MoPd4 in I4/m; MACE-MPA-0 (machine-learned potential); bulk modulus B0 193 GPa
FePd6Ni2 in Fmmm; EAM (force field); mean atomic volume 13.7 Å3/atom